First-principles data

We ran HSE06-D3(BJ)//r2SCAN+rVV10 on the reaction N-H* + SiH3(NiPr2) → N-SiH3* + HNiPr2 (first ligand exchange) on NH2-terminated α-cristobalite SiO2(101) (4.9 groups per nm²) (1.63 nm² supercell) (remark: the surface is metastable, as it has a lower form) and found that its calculated gap of the thin slab with its surface states (before the step) is 6.01 eV, its highest occupied level of the slab (before the step, relative to vacuum) is -6.71 eV, its lowest unoccupied level of the slab (before the step, relative to vacuum) is -0.71 eV, its calculated gap of the thin slab with its surface states (at the transition state) is 4.84 eV, its calculated gap of the thin slab with its surface states (after the step, with any gaseous product gone) is 6.06 eV and its highest occupied level of the slab (after the step, with any gaseous product gone, relative to vacuum) is -6.87 eV.